When H3O⁺-assisted hydrolysis of Sc(OH)2(H2O)–NHSc(OH)2(H2O) (a cluster mimicking ScN) at the Sc–N bond in water (3 additional explicit water molecules, 1 M etchant, hydrolysis) is calculated with LC-ωPBE-D3(BJ)/SMD//B3LYP-D4 (remark: this method missed its lab check; includes the metal's uptake of water; the metal may hold too few waters; forms with a further bridge, which can be much lower, were left out), the Gibbs energy of the reactant complex relative to the separated reactants (25 °C) is -99.8 kJ/mol, the Gibbs energy of the transition state relative to the separated reactants (Sc-N breaks and H transfer, 25 °C) is -39.8 kJ/mol and the Gibbs energy of the product complex relative to the separated reactants (25 °C) is -142.0 kJ/mol.
When the aqueous cleavage of the Si-N bond of Si(NH2)3-NH2 (a cluster model of silicon nitride) by HO2⁻ (keeping its O-O bond) (associative pathway, 3 additional explicit waters, etchant concentration 1 mol/L) is calculated with DLPNO-CCSD(T)/CBS//B3LYP-D4 plus ωB97M-V/SMD solvation (remark: this method missed its lab check), the Gibbs energy of the reactant complex relative to the separated reactants (25 °C) is 19.2 kJ/mol, the Gibbs energy of the first transition state relative to the separated reactants (Si-O forms, 25 °C) is 52.2 kJ/mol, the Gibbs energy of the first intermediate relative to the separated reactants (adduct, 25 °C) is 35.5 kJ/mol, the Gibbs energy of the second intermediate relative to the separated reactants (adduct, 25 °C) is 11.9 kJ/mol, the Gibbs energy of the third intermediate relative to the separated reactants (adduct, 25 °C) is 15.0 kJ/mol and the Gibbs energy of the third transition state relative to the separated reactants (Si-N breaks, 25 °C) is 20.0 kJ/mol.
When the aqueous cleavage of the B-O bond of [B(OH)3-OSiH3]⁻ (a cluster model of borosilicate glass) by H3PO4 (3 further explicit waters, etchant at 1 mol/L, dissociative path) is calculated with r2SCAN-D4/SMD//B3LYP-D4 (remark: this method missed its lab check), the Gibbs energy of the reactant complex relative to the separated reactants (25 °C) is -23.1 kJ/mol, the Gibbs energy of the first transition state relative to the separated reactants (B-O breaks, 25 °C) is -3.8 kJ/mol, the Gibbs energy of the intermediate relative to the separated reactants (with the bond broken and nothing in its place, 25 °C) is -46.5 kJ/mol, the Gibbs energy of the second transition state relative to the separated reactants (B-O forms, 25 °C) is -7.4 kJ/mol and the Gibbs energy of the product complex relative to the separated reactants (25 °C) is -14.6 kJ/mol.
When the aqueous cleavage of the Si-N bond of Si(OSi(OH)3)(OH)2-NHSiH3 (a cluster model of nitride with silica on it) by HF (3 further explicit waters, etchant at 1 mol/L, associative path) is calculated with PBE0-D3(BJ)/SMD//B3LYP-D4 (remark: this method missed its lab check), the Gibbs energy of the reactant complex relative to the separated reactants (25 °C) is 13.9 kJ/mol, the Gibbs energy of the first transition state relative to the separated reactants (Si-F forms, 25 °C) is 38.2 kJ/mol, the Gibbs energy of the intermediate relative to the separated reactants (adduct, 25 °C) is -12.5 kJ/mol, the Gibbs energy of the second transition state relative to the separated reactants (Si-N breaks, 25 °C) is -1.2 kJ/mol and the Gibbs energy of the product complex relative to the separated reactants (25 °C) is -41.0 kJ/mol.
When the aqueous cleavage of the Si-H bond of Si(OH)-H on an edge of a ten-atom cage cut from silicon and capped with H, as on a (100) face (a cluster model of silicon) by F⁻ (associative pathway, 3 additional explicit waters, etchant concentration 1 mol/L) is calculated with ωB97M-V/C-PCM//B3LYP-D4 (remark: this method missed its lab check), the Gibbs energy of the reactant complex relative to the separated reactants (25 °C) is 20.6 kJ/mol, the Gibbs energy of the intermediate relative to the separated reactants (adduct, 25 °C) is 18.8 kJ/mol, the Gibbs energy of the second transition state relative to the separated reactants (Si-H breaks and 2 H transfers, 25 °C) is 80.0 kJ/mol and the Gibbs energy of the product complex relative to the separated reactants (25 °C) is -50.3 kJ/mol.
When Si–O bond scission by the OH⁻ ion in water for the SiH2(OSiH3)–OSiH3 cluster model of hydrogen silsesquioxane (HSQ) (associative pathway, 3 additional explicit waters, etchant concentration 1 mol/L) is calculated with ωB97M-V/C-PCM//B3LYP-D4 (remark: this method missed its lab check), the Gibbs energy of the reactant complex relative to the separated reactants (25 °C) is 44.2 kJ/mol, the Gibbs energy of the first transition state relative to the separated reactants (Si-O forms and H transfer, 25 °C) is 35.3 kJ/mol, the Gibbs energy of the intermediate relative to the separated reactants (adduct, 25 °C) is -6.0 kJ/mol, the Gibbs energy of the second transition state relative to the separated reactants (Si-O breaks, 25 °C) is 12.3 kJ/mol and the Gibbs energy of the product complex relative to the separated reactants (25 °C) is -7.9 kJ/mol.
We ran ωB97M-V/SMD//B3LYP-D4 on H2O2-mediated Al–O bond scission in the Al2O3 model cluster Al(OH)2(H2O)-OAl(OH)2(H2O) in water without cleavage of the etchant's O–O bond (3 extra explicit H2O, [etchant] = 1 M, incoming ligand coordinates to the metal first) (remark: this method missed its lab check; includes the metal's uptake of water; the metal may hold too few waters; forms with a further bridge, which can be much lower, were left out) and found that its Gibbs energy of the reactant complex relative to the separated reactants (25 °C) is -3.9 kJ/mol, its Gibbs energy of the first transition state relative to the separated reactants (Al-O forms, 25 °C) is -0.7 kJ/mol, its Gibbs energy of the first intermediate relative to the separated reactants (with the bond whole and a new group other than water on the metal, 25 °C) is -5.9 kJ/mol, its Gibbs energy of the second transition state relative to the separated reactants (H transfer, 25 °C) is 20.1 kJ/mol, its Gibbs energy of the second intermediate relative to the separated reactants (with the bond whole and a new group other than water on the metal, 25 °C) is 4.7 kJ/mol and its Gibbs energy of the third transition state relative to the separated reactants (Al-O breaks, 25 °C) is 50.0 kJ/mol.
When the aqueous cleavage of the Si-Ge bond of SiH2(OH)-Ge(GeH3)3 (a cluster model of SiGe) by HF (3 further explicit waters, etchant at 1 mol/L, associative path) is calculated with r2SCAN-D4/SMD//B3LYP-D4 (remark: this method missed its lab check), the Gibbs energy of the reactant complex relative to the separated reactants (25 °C) is 19.0 kJ/mol, the Gibbs energy of the first transition state relative to the separated reactants (Si-F forms and 2 H transfers, 25 °C) is 49.2 kJ/mol, the Gibbs energy of the first intermediate relative to the separated reactants (adduct, 25 °C) is 49.1 kJ/mol, the Gibbs energy of the second intermediate relative to the separated reactants (with the bond broken and a new group on the center, 25 °C) is 28.9 kJ/mol, the Gibbs energy of the third transition state relative to the separated reactants (H transfer, 25 °C) is 27.1 kJ/mol and the Gibbs energy of the product complex relative to the separated reactants (25 °C) is -62.0 kJ/mol.
When the aqueous cleavage of the Zn-O bond of Zn(OH)(H2O)2-OGa(OH)2(H2O) (a cluster model of an oxide of In, Ga, Zn or Sn, such as IGZO or ITO) by acid hydrolysis with H3O⁺ (3 additional explicit water molecules, 1 M etchant, hydrolysis) is calculated with ωB97M-V/C-PCM//B3LYP-D4 (remark: this method missed its lab check; includes the metal's uptake of water; the metal may hold too few waters; forms with a further bridge, which can be much lower, were left out), the Gibbs energy of the reactant complex relative to the separated reactants (25 °C) is -68.3 kJ/mol, the Gibbs energy of the transition state relative to the separated reactants (Zn-O breaks, 25 °C) is -44.6 kJ/mol and the Gibbs energy of the product complex relative to the separated reactants (25 °C) is -49.6 kJ/mol.
When H3PO4-assisted hydrolysis of the Ge–Si bond in the SiGe cluster model Ge(SiH3)(OH)2-SiH3 in aqueous solution (direct mechanism with no adduct intermediate, 3 additional explicit waters, etchant concentration 1 mol/L) is calculated with LC-ωPBE-D3(BJ)/SMD//B3LYP-D4 (remark: this method missed its lab check), the Gibbs energy of the reactant complex relative to the separated reactants (25 °C) is 7.8 kJ/mol, the Gibbs energy of the first transition state relative to the separated reactants (Ge-O forms, Ge-Si breaks and H transfer, 25 °C) is 184.5 kJ/mol, the Gibbs energy of the intermediate relative to the separated reactants (with the bond broken and a new group on the center, 25 °C) is 172.7 kJ/mol, the Gibbs energy of the second transition state relative to the separated reactants (H transfer, 25 °C) is 182.4 kJ/mol and the Gibbs energy of the product complex relative to the separated reactants (25 °C) is 0.2 kJ/mol.
We ran LC-ωPBE-D3(BJ)/SMD//B3LYP-D4 on the aqueous cleavage of the Si-O bond of Si(OSiH3)(OH)2-OSiH3 (a cluster model of SiO2) by HF2⁻ (3 further explicit waters, etchant at 1 mol/L, associative path) (remark: this method missed its lab check) and found that its Gibbs energy of the reactant complex relative to the separated reactants (25 °C) is 18.3 kJ/mol, its Gibbs energy of the first transition state relative to the separated reactants (Si-F forms and H transfer, 25 °C) is 54.9 kJ/mol, its Gibbs energy of the first intermediate relative to the separated reactants (adduct, 25 °C) is 39.1 kJ/mol, its Gibbs energy of the second intermediate relative to the separated reactants (adduct, 25 °C) is 44.7 kJ/mol, its Gibbs energy of the third transition state relative to the separated reactants (Si-O breaks, 25 °C) is 48.9 kJ/mol and its Gibbs energy of the product complex relative to the separated reactants (25 °C) is 24.2 kJ/mol.
When the aqueous cleavage of the Ge-Si bond of GeH2-Si on an edge of a ten-atom cage cut from silicon and capped with H, as on a (100) face, with Si elsewhere (a cluster model of SiGe) by HF (direct mechanism with no adduct intermediate, 3 additional explicit waters, etchant concentration 1 mol/L) is calculated with PBE0-D3(BJ)/SMD//B3LYP-D4 (remark: this method missed its lab check), the Gibbs energy of the reactant complex relative to the separated reactants (25 °C) is 25.7 kJ/mol, the Gibbs energy of the transition state relative to the separated reactants (Ge-F forms, Ge-Si breaks and 4 H transfers, 25 °C) is 176.5 kJ/mol and the Gibbs energy of the product complex relative to the separated reactants (25 °C) is 57.3 kJ/mol.
We ran ωB97M-V/SMD//B3LYP-D4 on H3O⁺-assisted hydrolysis of Si(OH)3–NHSi(CH3)3 (a cluster mimicking SiCN) at the Si–N bond in water (associative pathway, 3 additional explicit waters, etchant concentration 1 mol/L) (remark: this method missed its lab check) and found that its Gibbs energy of the reactant complex relative to the separated reactants (25 °C) is 1.7 kJ/mol, its Gibbs energy of the intermediate relative to the separated reactants (adduct, 25 °C) is 11.5 kJ/mol, its Gibbs energy of the second transition state relative to the separated reactants (Si-N breaks and 2 H transfers, 25 °C) is 40.4 kJ/mol and its Gibbs energy of the product complex relative to the separated reactants (25 °C) is -58.0 kJ/mol.
When the splitting of the Ge–N bond of Ge(OH)3-NH2 (a molecular model of the oxidised surface of germanium nitride) on reaction with HCl in water (associative reaction path, 1 M etchant as a preformed complex, 3 added explicit waters) is calculated with ωB97M-V/SMD//B3LYP-D4 (remark: this method missed its lab check), the Gibbs energy of the reactant complex relative to the separated reactants (25 °C) is -29.2 kJ/mol, the Gibbs energy of the first transition state relative to the separated reactants (Ge-Cl forms, 25 °C) is -21.3 kJ/mol, the Gibbs energy of the intermediate relative to the separated reactants (adduct, 25 °C) is -39.5 kJ/mol, the Gibbs energy of the second transition state relative to the separated reactants (Ge-N breaks, 25 °C) is -8.0 kJ/mol and the Gibbs energy of the product complex relative to the separated reactants (25 °C) is -49.7 kJ/mol.
We ran LC-ωPBE-D3(BJ)/SMD//B3LYP-D4 on the aqueous cleavage of the Si-O bond of SiF3-OSi(OH)3 (a cluster model of SiO2) by H2F3⁻ (3 further explicit waters, etchant at 1 mol/L, associative path) (remark: this method missed its lab check) and found that its Gibbs energy of the reactant complex relative to the separated reactants (25 °C) is 8.6 kJ/mol, its Gibbs energy of the first transition state relative to the separated reactants (Si-F forms, 25 °C) is 17.6 kJ/mol, its Gibbs energy of the first intermediate relative to the separated reactants (adduct, 25 °C) is -19.4 kJ/mol, its Gibbs energy of the second transition state relative to the separated reactants (Si-F forms and H transfer, 25 °C) is 1.8 kJ/mol, its Gibbs energy of the second intermediate relative to the separated reactants (adduct, 25 °C) is -21.3 kJ/mol and its Gibbs energy of the third intermediate relative to the separated reactants (adduct, 25 °C) is -28.6 kJ/mol.
When H3O⁺-promoted hydrolysis of the Si–Cl bond of SiCl3-Cl in aqueous acid (associative pathway, 3 additional explicit waters, etchant concentration 1 mol/L) is calculated with LC-ωPBE-D3(BJ)/SMD//B3LYP-D4 (remark: this method missed its lab check; probably too high, as the hydronium must stay beside the bond), the Gibbs energy of the reactant complex relative to the separated reactants (25 °C) is 49.3 kJ/mol, the Gibbs energy of the first transition state relative to the separated reactants (Si-O forms, 25 °C) is 84.3 kJ/mol, the Gibbs energy of the intermediate relative to the separated reactants (adduct, 25 °C) is 69.0 kJ/mol, the Gibbs energy of the second transition state relative to the separated reactants (Si-Cl breaks and 2 H transfers, 25 °C) is 79.5 kJ/mol and the Gibbs energy of the product complex relative to the separated reactants (25 °C) is 29.3 kJ/mol.